Computed values

Au₇Rb₄Cs₄Br (P4̄3m, No. 215) by DFT-r2SCAN → net magnetization 0.00 μB/atom
ZnMg₈N₆ (P6₃/mcm, No. 193) by DFT-HSE06 → net magnetization 0.00 μB/atom
BSb (F-43m) by HSEsol → net magnetization 0.00 μB/atom
Sc₄NaB₄O₂N (P3̄m1, No. 164) by DFT-r2SCAN → net magnetization 0.00 μB/atom
VMg₄O₅ (I4/m, No. 87) by r2SCAN+U → net magnetization 0.00 μB/atom
Sc3HfN4 (Cmmm) by r2SCAN+rVV10 → net magnetization 0.00 μB/atom
Al₂GaFeMg₂O₈ (P222₁, No. 17) by r2SCAN+U → net magnetization 0.00 μB/atom
NiScO3 (P21/c) by r2SCAN+U → net magnetization 0.20 μB/atom
SrAu2Al (Pnma) by DFT-r2SCAN → net magnetization 0.00 μB/atom
WInGdO₆ (Pna2₁, No. 33) by DFT-r2SCAN (remark: the magnetic order is undecided) → net magnetization 0.00 μB/atom
MnLiF₃ (Cc, No. 9) by r2SCAN+U → net magnetization 0.00 μB/atom
Sc₂Ca₃Si₃O₁₂ garnet by DFT-r2SCAN → net magnetization 0.00 μB/atom
WVNaO₆ (Cc, No. 9) by DFT-r2SCAN → net magnetization 0.00 μB/atom
TiGaMgN₃ (Cc, No. 9) by DFT-r2SCAN → net magnetization 0.00 μB/atom
YSr₃O₄ (I4̄3m, No. 217) by r2SCAN+rVV10 → net magnetization 0.00 μB/atom
MoAlLuO₆ (Pna2₁, No. 33) by r2SCAN+U → net magnetization 0.00 μB/atom
Ir₃Os₂ (R3̄m, No. 166) by DFT-r2SCAN → net magnetization 0.00 μB/atom
Rh₂Fe₃ (I4/mmm, No. 139) by DFT-r2SCAN → net magnetization 2.28 μB/atom; vs experiment: Fe0.6Rh0.4 (alloy): saturation moment per atom = 2.26 μB (0 K)
Lu₄C₃ (I4̄3d, No. 220) by DFT-r2SCAN → net magnetization 0.00 μB/atom
NaK₂Sb (F4̄3m, No. 216) by r2SCAN+rVV10 → net magnetization 0.00 μB/atom
chalcopyrite AlInAs₂ by DFT-HSE06 → net magnetization 0.00 μB/atom
Ti7Pd9Sb9 (P-4n2) by DFT-r2SCAN → net magnetization 0.00 μB/atom
TiBeGeO₅ (Pnma, No. 62) by DFT-r2SCAN → net magnetization 0.00 μB/atom
Ag2Cu4Ta2TeSe7 (Cm) by r2SCAN+rVV10 → net magnetization 0.00 μB/atom
Y₂O₇Te₂ (P4₂/ncm, No. 138) by DFT-r2SCAN → net magnetization 0.00 μB/atom
IrLaSb₃ (Pbcm, No. 57) by DFT-r2SCAN → net magnetization 0.00 μB/atom
Lu₂Li₂CO₂ (R3̄m, No. 166) by DFT-r2SCAN → net magnetization 0.00 μB/atom
SnIn₂Te (I4̄2d, No. 122) by r2SCAN+rVV10 → net magnetization 0.00 μB/atom
Ti₇La₄Pb₄O₂₄ (I4/mmm, No. 139) by r2SCANh → net magnetization 0.00 μB/atom
Bi₂CdSr₂ (Cmc2₁, No. 36) by r2SCAN+rVV10 → net magnetization 0.00 μB/atom
BiTlSb (P6̄m2, No. 187) by r2SCAN+rVV10 → net magnetization 0.00 μB/atom
RuHfP (Pnma, No. 62) by DFT-r2SCAN → net magnetization 0.00 μB/atom